MN15-L gives FeTlO3 in R-3 (remark: not the ground state) a density of states within about 0.4 eV of the Fermi level of 0.244 states/eV per atom, a spin polarisation near the Fermi level of 76.11 % and a largest spin moment on one atom of 3.242 μB.
HSE06 hybrid DFT gives the (100) surface of Bi2SSe2 in Pnma (11.5 Å film) a computed smallest direct gap of 1.749 eV.
r2SCAN+D3(BJ)-ATM predicts that Mo2Ga2C in P63/mmc has a density of states within about 0.4 eV of the Fermi level of 0.395 states/eV per atom.
PET-OMat-S (machine-learned potential) gives a neutral Nb-on-Te antisite defect (4-fold site) in trigonal CoNbTe₂ in P3m1, trigonal (pure-element reservoirs, 36-atom supercell) (remark: doubtful: it includes the strain energy of another functional's geometry) a formation energy of 4.33 eV.
HSE12 predicts that the (11-20) surface of In3AlN3P in P3m1 (5.3 Å film) (remark: doubtful: this k-mesh is coarse for a metal) has an ionization energy of 5.73 eV.
GGA-PBEsol gives a N dopant on an O site (next to 2 Al, 1 Mg and 1 Zn) in rhombohedral Al₄ZnMgO₈ in R3m, rhombohedral (site fraction 1/16) a substitution energy of 5.39 eV.
GGA-PBEsol gives a hexagonal Zn₃Ta(0001) slab in P6₃/mmc, hexagonal (11.1 Å thin film) a surface energy of 2.02 J/m².
r2SCAN+rVV10 gives a Pb dopant on a Bi site (site 1 of 2) in rhombohedral GeBi₂S₂Te₂ in R3m, rhombohedral (site fraction 1/8) a lattice constant a of 4.111 Å, a lattice constant c of 40.15 Å, a mean distance from the doped site to its 6 nearest neighbours of 3.054 Å and a change in volume per atom of -0.895 %.